Computed values

r2SCAN gives CaLaGa3S7 (P2_1) a √⟨u_a²⟩ of Ca at 298 K of 0.139 Å, a square root of the b-axis mean-square displacement of Ca at 298 K of 0.146 Å, a Ca c-axis RMS displacement at 298 K of 0.180 Å, a √⟨u_a²⟩ of La at 298 K of 0.104 Å, a square root of the b-axis mean-square displacement of La at 298 K of 0.106 Å and a La c-axis RMS displacement at 298 K of 0.104 Å.
r2SCAN gives Sr3Ta6Si4O26 (P-62m) a calculated direct gap Eg^dir of 3.73 eV and a calculated Eg (with SOC) of 3.69 eV.
r2SCAN predicts that B2 PdCu (Pm-3m) has a frequency of the highest phonon mode of 236 1/cm, an average phonon frequency ⟨ω⟩ of 154 1/cm, a Debye temperature from the mean lattice vibrational frequency of 294 K, a largest gap in the vibrational density of states (VDOS) of 0 1/cm, a zero-point energy correction of 28.5 meV/atom and a constant-volume specific heat capacity at 298 K of 0.279 J/g·K.
r2SCAN gives Ca4SiP4 (P42/nmc) a F_vib including zero-point energy at 50 K of 41 meV/atom, a F_vib including zero-point energy at 100 K of 38 meV/atom, a F_vib including zero-point energy at 200 K of 24 meV/atom, a F_vib including zero-point energy at 298 K of 1 meV/atom, a F_vib including zero-point energy at 600 K of -114 meV/atom and a F_vib including zero-point energy at 1000 K of -324 meV/atom.
r2SCAN predicts that normal spinel MgAl2O4 has a temperature coefficient of the conduction band edge at 300 K (fixed lattice) of -0.22 meV/K, a fixed-lattice zero-point renormalisation of the conduction band edge of -241 meV and a fixed-lattice ΔE_CBM(300 K) of -270 meV.
r2SCAN + SOC gives negative charge carriers (e⁻) in LuIrSi (Pnma) (remark: The undoped crystal's own electrons and holes change the coefficient by 10 μV/K or more up to 10²¹ per cm³ at 300 K, up to 10²¹ at 600 K and up to 10²¹ at 900 K, and the second set's often at heavier doping and lower temperature too. Those values hang on the overlap, and on giving electrons and holes the same relaxation time. HSE06 gives these bands no gap) a thermopower at 900 K for a doping level of 1e+18 cm⁻³ of -12 μV K⁻¹, a thermopower at 900 K for a doping level of 1e+19 cm⁻³ of -12 μV K⁻¹, a thermopower at 900 K for a doping level of 1e+20 cm⁻³ of -12 μV K⁻¹ and a thermopower at 900 K for a doping level of 1e+21 cm⁻³ of -13 μV K⁻¹.
r2SCAN+rVV10 predicts that InGaSeS2 (Cmc2_1) (temp. 300 K) has a median mean free path of heat carriers of 77 nm, a median velocity of the phonons responsible for heat conduction of 2.1 km s⁻¹ and a κ-weighted median phonon relaxation time of 31 ps.
r2SCAN+rVV10 predicts that Sr3Al2P4 (Pnnm) (temp. 300 K) has a median speed of the phonons responsible for heat conduction along the easiest heat-flow direction of 2.2 km s⁻¹ and a median relaxation time of heat-carrying phonons along the highest-κ direction of 12 ps.
HSE06 + SOC gives negative charge carriers (e⁻) in Mg3NF3 (Pm-3m) a thermopower at 600 K for a doping level of 1e+18 cm⁻³ of -467 μV K⁻¹, a thermopower at 600 K for a doping level of 1e+19 cm⁻³ of -272 μV K⁻¹ and a thermopower at 600 K for a doping level of 1e+20 cm⁻³ of -106 μV K⁻¹.
r2SCAN+U and HSE06 predicts that NaVSe2 (R-3m) has a band center of the strongest IR absorption of 184 1/cm, a band strength A of the most intense IR absorption of 1309 km/mol, an infrared intensity sum of 1516 km/mol and a highest polar LO phonon frequency of 292 1/cm.
r2SCAN predicts that NdSbO4 (P21/c) has a Fröhlich polaron constant α of conduction electrons of 1.99, an electron-polaron binding energy Eb of 126 meV, a polaronic electron mass of 0.80 m_0 and an effective longitudinal optical phonon frequency of 62 meV.
r2SCAN predicts that Ba3GeO4 (Pmn2_1) has a Δa/a (%) per 1% ΔV/V of 0.88, a Δb/b (%) per 1% ΔV/V of 0.06 and a Δc/c0 in percent at a ΔV/V0 of 1% of 0.06.
r2SCAN + SOC gives CdZn4Te4Se (Imm2) a relaxation-time-normalized electrical conductivity of the undoped crystal at 900 K of 0.00078 ×10¹⁸ per Ω m s.
r2SCAN gives MgBe2As2 (P-3m1) (temp. 300 K) a grain-interior phonon thermal conductivity parallel to a at 100 nm grain size of 9.8 W/m-K, a lattice thermal conductivity along the b axis within a single 100 nm grain of 9.8 W/m-K and a κL ∥ c (within one 100 nm grain) of 5.9 W/m-K.
r2SCAN+U gives Cu2ScCrO4 (P-3m1) a F_vib including zero-point energy at 50 K of 66 meV/atom, a F_vib including zero-point energy at 100 K of 64 meV/atom, a F_vib including zero-point energy at 200 K of 54 meV/atom, a F_vib including zero-point energy at 298 K of 37 meV/atom, a F_vib including zero-point energy at 600 K of -52 meV/atom and a F_vib including zero-point energy at 1000 K of -225 meV/atom.
r2SCAN+rVV10 gives Sr3Bi2 (R-3) (remark: without LO-TO splitting) a highest-frequency Γ mode without LO–TO splitting of 142 1/cm.